Task: estimate the WC result for MoZnN₂ [P6₃/mmc, hexagonal] (remark: doubtful: the gap is so narrow that the bands may be inverted).
Answer: mean electron effective mass 0.51 electron masses

Q: What does SevenNet-l3i5 (machine-learned potential) give for Sn₂Pb₂CdTe₅ [Imm2, orthorhombic]?
A: The lowest optical phonon at the zone centre (negative if imaginary) is -34.34 cm⁻¹.

Task: estimate the HSE06 result for AlAuCa [P6̄2m, hexagonal].
Answer: density of states within about 0.2 eV of the Fermi level 0.457 states/eV per atom

Q: What does rev-vdW-DF2 give for In3Al2As3Bi2 [R3m] (remark: doubtful: it includes the strain energy of another functional's geometry)?
A: The formation energy is -0.09 eV per atom.

Task: estimate the r2SCAN result for Cu2CdSiS2Te2 [C2].
Answer: hole mass (harmonic mean over directions) 0.299 m_e

Task: estimate the PBEsol result for Li2PtO3 [C2/m] (+1.5% uniaxial strain along [100]) (remark: without LO-TO splitting).
Answer: highest zone-center phonon frequency 593 cm⁻¹

Task: estimate the PBEsol result for BeCdHg2Te4 [I-4].
Answer: hole mass (harmonic mean over directions) 0.107 m_e, shear modulus (Hill average) 18.32 GPa, Young's modulus (Hill average) 48.50 GPa, highest zone-centre vibration of the computed cell 430.4 cm⁻¹, energy of mixing from BeCd3Te4 and BeHg3Te4 in the I-42m structure 1.001 meV/atom and Poisson's ratio (Hill average) 0.323

Task: estimate the BEEF-vdW result for TaV5 [P-3m1].
Answer: density of states within about 0.2 eV of the Fermi level 1.706 states/eV per atom